Calculated properties

When tetragonal MoPd3 [I4/mmm] is calculated with SevenNet-0 (machine-learned potential), the formation energy is -0.14 eV/atom.